transition-state theory on r²SCAN+rVV10 gives the reaction ZrCl4 → ZrCl3* + Cl* at a full inhibitor layer of butanethiol (bound by BuSH → C4H9* + S* + ½ H2; 2.7 per nm²) on W(110) (clean surface) (1.48 nm² cell, gas at 10 Pa) (remark: not checked against measurements; from a constrained structure, not a true saddle; the inhibitors move aside, over an unknown barrier; the top may be a constrained point on the way into the layer; with estimated vibrations) an Arrhenius parameter E_a for the rate constant from the adsorbed state at 250 °C of 0.84 eV, a log10 of the pre-exponential factor for the reaction from the adsorbed state in s⁻¹ at 250 °C of 13.5, a log10 of the forward rate constant from the adsorbed state (s⁻¹) at 250 °C of 5.4, a log10 of the reverse rate constant in s⁻¹ at 250 °C of 5.4 and a log10 of the forward turnover frequency in s⁻¹ at 250 °C, neglecting the reverse reaction of -0.2.